DFT results

* low-density amorphous structure of InGaZnO4 at 5.24 grams per cubic centimetre, O atom (bonded to 2 Ga and 1 Zn; 3.04 Å from the defect) at an O vacancy holding one H (charge -1; as H on metal; the missing O was bonded to 1 In, 1 Ga and 1 Zn; nearest metals Zn at 1.5 Å, Ga at 1.9 Å, In at 2.2 Å, Zn at 2.7 Å and In at 3.1 Å): DFT (r2SCAN) (remark: such values missed their lab check; a learned potential made the glass; metals trap two of the electrons, and in HSE06 such forms are almost never as stable as charge +1) nuclear quadrupole coupling constant C_Q of ¹⁷O 5.17 MHz, EFG asymmetry parameter η 0.50